Calculated properties

crystal  system  theory  calculated band gap [eV]
B1 neptunium monotelluride (110)  slab thickness = 4.3 Å  r2SCAN+SOC  0.00